rev-vdW-DF2 run on β-Si3N4(0001) with 6.0 NH2 and 6.0 NH per nm², band of the symmetric C-H stretch of CH3 bonded to C (one mode per cell) at the reacting site after the step N-H* + Ru(EtCp)(dmpd) → N-Ru(EtCp)* + Hdmpd (dmpd = 2,4-dimethylpentadienyl), 1.5 nm² cell (remark: such values missed their lab check in r2SCAN+rVV10; the product may have lower forms) finished: ω_harm = 2934 cm^-1
DFT (r2SCAN) run on zinc-blende gallium arsenide in F-43m, substitutional Te on the As site neighboring substitutional C on the As site (Te_As–C_As), charge 0, Cs symmetry, local vibrational mode: the 2nd highest of 3 finished: harmonic vibrational wavenumber = 564 cm^-1, vibrational wavenumber in the harmonic approximation using a cell with 64 sites and a single k point = 574 cm^-1, vibrational frequency in the harmonic approximation with the defect's C labelled as ¹³C rather than ¹²C = 543 cm^-1
rev-vdW-DF2 run on SiO2(101) (α-cristobalite, 4.9 single silanols/nm²), band of the antisymmetric C-H stretch of CH3 bonded to N (the lower in wavenumber of 2 such; 7 modes per cell) at the reacting site before the step O-Mo(NMe2)3* → O-MoH(NMe2)2* + MeN=CH2 (earlier: Mo(NMe2)4 binds at O-H and loses NMe2 as HNMe2), computational cell 1.6 nm² in area (remark: such values missed their lab check in r2SCAN+rVV10) finished: intensity-weighted band center in the harmonic approximation = 2936 cm^-1
DFT (r2SCAN) run on wurtzite GaN in P63mc, Si on Ga's site next to Zn on Ga's site, charge 0, C1 symmetry, local vibrational mode: the 4th highest of 8, mainly a stretch of N-Si (remark: may lie within the host's longitudinal optical band) finished: harmonic vibrational wavenumber = 758 cm^-1, harmonic frequency with the defect's ²⁸Si replaced by ³⁰Si = 753 cm^-1
rev-vdW-DF2 run on a-InGaZnO4 with 6.9 surface OH sites per nm², band of the bend of OH bonded to two Zn (mixed with the twist of SiH2 bonded to two O; torsion of OH bonded to Si; the higher in wavenumber of 2 such; one mode per cell) at the reacting site after the step O-SiH2(NEt2)* + H2O → O-SiH2(OH)* + HNEt2 (earlier: SiH2(NEt2)2 binds at O-H and loses NEt2 as HNEt2), computational cell 1.2 nm² in area (remark: such values missed their lab check in r2SCAN+rVV10; one small patch, and a learned potential made the glass; the product may have lower forms) finished: ω_harm = 781 cm^-1
r²SCAN+rVV10 run on bare hexagonal-structure La2O3(0001) slab, band of the antisymmetric C-H stretch of CH3 bonded to N (the higher in wavenumber of 2 such; one mode per cell) at the reacting site after the step SiMe3(NMe2) → SiMe3* + NMe2*, computational cell 1.2 nm² in area (remark: such values missed their lab check in r2SCAN+rVV10; the product may have lower forms) finished: ω_harm = 3020 cm^-1, fundamental frequency in the Morse oscillator model = 2887 cm^-1, harmonic wavenumber ν̃ of the deuterated analogue (D instead of H) = 2232 cm^-1
DFT (PBEsol) run on (-111) facet of monoclinic HfO2 hydroxylated to 2.3 terminal and 2.3 bridging OH sites per nm², band of the symmetric Mo-F stretch of F bonded to Mo (one mode per cell) at the reacting site after the step O-MoF5* + H2O → O-MoF4(OH)* + HF (earlier: MoF6 binds at O-H and loses F as HF), computational cell 1.3 nm² in area (remark: such values missed their lab check in r2SCAN+rVV10; other bonds also changed, which the equation doesn't show; the product may have lower forms) finished: ω_harm = 666 cm^-1
r²SCAN+rVV10 run on Si(100)-(2×1), with one OH and one H on each dimer, and every OH on the same side of the row, band of the Si-O stretch of OH bonded to Si (mixed with the motion of the slab's own bonds; 4 modes per cell), 1.2 nm² cell finished: intensity-weighted band center in the harmonic approximation = 829 cm^-1, harmonic wavenumber ν̃ of the deuterated analogue (D instead of H) = 837 cm^-1
HSE06 at r²SCAN's lattice run on MgO in Fm-3m, B on Mg's site next to a vacancy of Mg, charge -1, Cs symmetry, local vibrational mode: the 2nd highest of 4 (remark: its lab check passed, but had no case like this) finished: harmonic vibrational wavenumber = 1072 cm^-1
DFT (r2SCAN) run on theta-alumina, substitutional N on the O site neighboring substitutional Mg on the Al site (N_O–Mg_Al), charge +1, at a 3-fold site of O, C1 symmetry, local vibrational mode: the only one, mainly a stretch of O-N (remark: its lab check passed, but had no case like this) finished: harmonic vibrational wavenumber = 1022 cm^-1, harmonic vibrational frequency with the defect's ¹⁴N replaced by ¹⁵N = 1004 cm^-1, harmonic vibrational frequency with ¹⁸O substituted for ¹⁶O at an O site 1.40 Å from the defect N atom = 999 cm^-1
HSE06 at r²SCAN's lattice run on monoclinic zirconia, substitutional N on the O site neighboring substitutional Al on the Zr site (N_O–Al_Zr), charge +2, at a 3-fold site of O, C1 symmetry, local vibrational mode: the only one (remark: its lab check passed, but had no case like this) finished: harmonic vibrational wavenumber = 1040 cm^-1
HSE06 at r²SCAN's lattice run on ZB indium phosphide, P antisite on the In site neighboring substitutional Be on the In site (P_In–Be_In), charge +1, Cs symmetry, local vibrational mode: the 2nd highest of 14 found about its light atoms (remark: further local modes may be missing; the cell may be too small) finished: vibrational wavenumber in the harmonic approximation using a cell with 64 sites and a single k point = 472 cm^-1